an interstitially incorporated O₂ molecule in amorphous InGaZnO₄ prepared by melt quenching at 270 K/ps (mean of void-adjacent sites) was studied in r2SCAN (remark: a learned potential made the glass; not checked against measurements, and a related check on crystals missed), where its effective Hubbard correlation energy U of the defect equals 0.36 eV.